Simulation summary

RPBE//r²SCAN+rVV10 gives 4H-SiC(0001), with one H on each top Si atom, after adsorbing 24.4 O per nm² (0.98 nm² cell) (remark: a rebuilt layer, which a real surface needn't reach; on the hexagonally stacked one of this polytype's two terraces; r2SCAN+rVV10 missed its lab check on level shifts) a shift of the vacuum level from the unmodified surface (against the potential deep in the slab) of -0.45 eV.

r²SCAN with semicore states gives an O atom (bonded to 2 In, 1 Ga and 1 Zn at 1.92 to 2.29 Å) in a-InGaZnO (In:Ga:Zn = 1:2:1) (defect-free, melt-quenched sample 4) (remark: such values missed their lab check; a learned potential made the glass) a quadrupole coupling C_Q of ¹⁷O of 2.70 MHz.

ωB97M-V//ωB97X-D3(BJ) predicts that the gas-phase dissociative electron attachment e⁻ + CuCp(C2Me2) → Cu(C2Me2)⁻ (as loosely held pieces) + Cp (C2Me2: 2-butyne) (remark: not checked against measurements) has a thermochemical threshold energy at 0 K of 2.70 eV.

rev-vdW-DF2//r²SCAN+rVV10 gives the reaction Ru(dmpd)2 → C14H21Ru* + H* (by C-H scission; Ru(dmpd)2 = bis(2,4-dimethylpentadienyl)ruthenium) at a full inhibitor layer of butanethiol (bound by BuSH → C4H9S* + ½ H2; 5.7 per nm²), less one molecule per cell, on clean Ru(0001) surface (in-plane cell area 1.57 nm²) (remark: not checked against measurements; a product has no bond to the surface, and might desorb) a reaction energy (from the separated reactants to the adsorbed products) of 0.68 eV.

transition-state theory on rev-vdW-DF2//r²SCAN+rVV10 predicts that Mo(CO)6 adsorbed on β-Si3N4(0001) with 6.0 OH and 6.0 NH per nm² (1.50 nm² cell, gas at 10 Pa) (remark: not checked against measurements; the slab has a lower form) has a log10 of the equilibrium fractional coverage by the intact molecule, ignoring reactions (250 °C) of -9.3.

PBE0-D3(BJ)//ωB97X-D3(BJ) gives the gas-phase dissociation PbBr → Pb + Br (remark: not checked against measurements; an atom's spin-orbit lowering may be too small) a bond dissociation energy at 0 K of 2.88 eV.

PBEsol on r²SCAN geometries predicts that the γ-line for a rigid shift of 1/3[2-1-10] on the (01-11) plane of AuSn (space group P6_3/mmc) (interlayer distance across the slip plane: 1.30 Å) (remark: not checked against measurements) has a unstable stacking fault energy (also relaxed sideways) of 367 mJ/m².

RPBE//r²SCAN+rVV10 predicts that the etch reaction LaCl3(s) + 2 Hacac(g) → LaCl(acac)2(g) + 2 HCl(g) of crystalline LaCl3 (space group P63/m) (remark: only r2SCAN+rVV10 has a lab check's verdict) has an overall reaction energy per atom removed of 0.97 eV.